Calculated properties

At the DFT-PBE level, Pb3Si [P63mc] (remark: without LO-TO splitting) shows a highest Γ-point phonon frequency of 253 cm⁻¹.
At the mBJ level, InAlSc2Y2N6 [P2/m] (-4.5% biaxial strain in the (001) plane, other dimensions held) shows a theoretical bandgap energy of 1.28 eV.
At the rev-vdW-DF2 level, ScB2N3 [P63/mmc] (on the lattice of AlB2N3) shows an average nearest-neighbor distance of 1.598 angstrom and a ⟨d⟩ from the Sc site to its 3 NNs of 1.598 angstrom.
According to GFN1-xTB (tight binding), SnSi4CGe4 [R3m] (at 1 GPa) has an electronic density of states near the Fermi level (within about 0.2 eV) of 0.124 states/eV per atom.
According to HSE06@PBE, NbTaO5 [Pmm2] (-1% uniaxial strain along [001]) has a theoretical minimum direct energy gap of 4.520 eV.
According to HSE06@PBE, Al2InSb3 [P3m1] has a theoretical minimum direct energy gap of 1.356 eV.
According to DFT-PBE, Cu4Fe [R-3m] has an electronic density of states near the Fermi level (within about 0.2 eV) of 0.517 states/eV per atom, a spin polarisation of the electronic states near the Fermi level of -35.21 % and a largest on-site spin moment of 2.549 μ_B.
According to PW91, Na2FeO3 [Cmc21] has a theoretical minimum direct energy gap of 0.386 eV.
At the GFN1-xTB (tight binding) level, ordered Hf0.25Ti0.75Se2 [Cm] (remark: doubtful: the gap is so narrow that the bands may be inverted) shows a CBM effective mass of 3.95 m0.
According to PET-MAD-S 1.6 (machine-learned potential), NbO2 [I41/amd] (+1% uniaxial strain along [110], other dimensions held) has a total energy per atom referenced to zero strain of 1.318 meV/atom and a longitudinal stress in uniaxial tension (+) or compression (−) of 3.575 GPa.
According to DFT-PBE, Cr6Ca2P5 [I4/mmm] has a magnetic moment of 0.00 μB/atom.
According to DFT (LDA), cubic diamond (carbon) (-3% uniaxial strain along [001]) has a total energy per atom referenced to zero strain of 17.13 meV/atom and a longitudinal stress in uniaxial tension (+) or compression (−) of -32.61 GPa.
At the DFT-r2SCAN level, L12 InPt3 [Pm-3m] (+1.6% biaxial strain in the (111) plane, other dimensions held) shows a DOS at the Fermi level of 0.779 states/eV per atom and a mean magnitude of the group velocity on the Fermi surface of 4.001 10⁵ m/s.
At the DFT (LDA) level, ordered Hf0.5Zr0.5N [P-6m2] (+0.8% biaxial strain in the (0001) plane) shows an atomic volume of 11.5 A^3/atom.
According to PBEsol+D3(BJ), a sheet of BN has an E_vac − E_CBM of 1.24 eV.
According to DFT-PBE, GaTlF4 [I-4m2] has a CBM effective mass of 0.60 m0.
At the PET-OMat-S (machine-learned potential) level, Ir2Co3Si10 [R-3m] shows an arithmetic mean of the Voigt and Reuss shear moduli of 54.02 GPa, a Young's modulus E in the Hill approximation of 144.7 GPa, an elastic stiffness coefficient c11 of 214.2 GPa, an elastic stiffness coefficient c12 of 98.08 GPa, an elastic stiffness coefficient c13 of 123.2 GPa and an elastic stiffness coefficient c33 of 245.1 GPa.
According to LDA (VWN), TiWO4 [Pmn21] (at 8 GPa) has an electronic density of states near the Fermi level (within about 0.4 eV) of 0.402 states/eV per atom.
According to DFT-PBE, PtCr2BC [Cmcm] has a magnetic moment of 0.07 μB/atom.
According to DFT-PBEsol, ScGa5N6 [R3] has a CBM effective mass of 0.21 m0.
At the DFT-PBEsol level, a 2D form of Bi2Te2Se (+0.8% biaxial strain in its plane) (remark: doubtful: the k-points may have missed a band edge, or a crossing of bands) shows an IP of 5.51 eV.
At the rev-vdW-DF2 level, PbGeO2 [P4/nmm] (remark: doubtful) shows a hole effective mass (harmonic mean over directions) of 1.075 m0.
At the DFT-PBE level, Rh2O3(III)-type indium oxide (+3% biaxial strain in the (001) plane) shows a unit cell dimension a of 5.756 angstrom, a cell length b of 5.952 angstrom, a unit cell dimension c of 15.72 angstrom, a theoretical density of 6.849 g/cm^3, an average nearest-neighbor distance of 2.164 angstrom and a d_min(O–first shell) of 2.160 angstrom. Experimentally, unstrained In2O3 (phase not stated) has a density of 7.179 g/cm³ (cubic).
According to DFT-PBEsol, stannite-type copper cadmium tin selenide has a unit cell dimension a of 5.804 angstrom, a unit cell dimension c of 11.40 angstrom, a theoretical density of 5.831 g/cm^3, an average nearest-neighbor distance of 2.448 angstrom, a d_min(Cu–first shell) of 2.392 angstrom and a d_max from Cu to its first coordination shell of 2.392 angstrom. Measurements on it find a = 5.814 Å (tetragonal) and a density of 5.77 g/cm³ (stannite, 298 K).